Sc2Tc3Ge in P63/mmc, #194 by r2SCAN → volume 16.7 Å^3/atom
Ta35WN18 in Cm, #8, isolated W impurity by r2SCAN → enthalpy of solution of the dopant 1.04 eV, enthalpy of solution of the dopant at saturation 1.04 eV, solute misfit volume ΔV -1.7 Å^3, vacancy–solute binding energy E_b 0.48 eV
HfZr2Ga in P4/mmm, #123 by r2SCAN → G-modulus 59 GPa, Young modulus 150 GPa
GaAl2As3 in I-4m2 by r²SCAN+rVV10 → ΔE_f -0.55 eV per atom
Na2CdTe2 in Ibam, #72 by G0W0 from r²SCAN (with r²SCAN's spin-orbit coupling added) → minimum vertical band gap from one-shot GW with spin-orbit coupling 2.61 eV, calculated energy of the minimum direct gap above E_g in G₀W₀ with SO coupling 0.00 eV
YNi2Si2 in I4/mmm, #139 by r2SCAN → crystal density 5.89 g cm⁻³, signed distance to the hull of all other phases (positive above) -60 meV atom⁻¹, cohesive energy 5.43 eV per atom, density of states at the Fermi level 0.60 per eV per atom
chopinite tribasic magnesium phosphate in P21/c, #14 by DD-r²SCANH → calculated band gap 9.84 eV
NbOsSi2 in Pbam by r2SCAN → total magnetic moment per atom 0.00 μ_B/atom
TiPd6Ge in Fm-3m, #225 by r2SCAN → crystal density 10.67 g cm⁻³, signed distance to the hull of all other phases (positive above) 83 meV atom⁻¹, cohesive energy 4.61 eV per atom, density of states at the Fermi level 0.19 per eV per atom
SiSe (silicon monoselenide) in Cmcm, #63 by HSE06+D3 → total magnetic moment per atom 0.00 μ_B/atom
LiMgCoO3 in C2/m, #12 by r²SCAN+rVV10 → volume 8.3 Å^3/atom
(150) Bi2TiO5 surface in P1, #1 by r2SCAN → γ_surf 0.79 J/m2